{"compound": "ordered Ga0.5Al0.5N", "space_group": "P3m1, No. 156", "method": "r2SCAN", "electron mass in the lightest direction [mₑ]": 0.25, "electron mass in the heaviest direction [mₑ]": 0.25, "density-of-states mass of the electrons [mₑ]": 0.25, "electrons' distance to the next band at their edge [eV]": 2.86, "electrons' least distance to the next band, among the states near their edge [eV]": 2.77, "hole mass in the lightest direction [mₑ]": 1.28}